Crystal, Space group, System, Method, E_form of a 5 nm particle from MLFF-relaxed slabs not re-relaxed in DFT [eV per atom]
monoclinic NdMnO4, No. 14, -, "r²SCAN, with faces that a learned potential relaxed and DFT didn't", -2.508
pseudowollastonite-type SrSiO3, -, -, "r²SCAN+rVV10, with faces that a learned potential relaxed and DFT didn't", -3.197
orthorhombic DyWB4, No. 55, -, "r²SCAN+rVV10, with faces that a learned potential relaxed and DFT didn't", -0.432
rhombohedral Ba7Ti2Nb4O21, No. 166, -, "r²SCAN, with faces that a learned potential relaxed and DFT didn't", -3.148
hexagonal MgNi3B2, No. 181, -, "r²SCAN, with faces that a learned potential relaxed and DFT didn't", -0.209
hexagonal GdInO3, No. 185, face: (1 1 10), "r²SCAN, with faces that a learned potential relaxed and DFT didn't", -2.631
tetragonal W2B, No. 140, -, "r²SCAN, with faces that a learned potential relaxed and DFT didn't", 0.096
tetragonal Mg2Rh5ZnB2, No. 127, face: (0 0 1), "r²SCAN, with faces that a learned potential relaxed and DFT didn't", -0.399
rhombohedral Hf4N3, No. 160, -, "r²SCAN, with faces that a learned potential relaxed and DFT didn't", -1.396
orthorhombic Cs2Hg3Se4, No. 72, -, "r²SCAN+rVV10, with faces that a learned potential relaxed and DFT didn't", -0.676
hexagonal SrIr6Si4, No. 187, -, "r²SCAN, with faces that a learned potential relaxed and DFT didn't", -0.491
hexagonal AlTe, No. 194, face: (2 1 3), "r²SCAN+rVV10, with faces that a learned potential relaxed and DFT didn't", -0.341
CaMg2N2, P-3m1, -, "r²SCAN, with faces that a learned potential relaxed and DFT didn't", -0.854
tetragonal Bi2NiO6, No. 136, -, "r²SCAN+rVV10, with faces that a learned potential relaxed and DFT didn't", -0.928
orthorhombic Rb2O2, No. 71, -, "r²SCAN, with faces that a learned potential relaxed and DFT didn't", -1.073
orthorhombic SrNi2Ga2, No. 70, -, "r²SCAN, with faces that a learned potential relaxed and DFT didn't", -0.247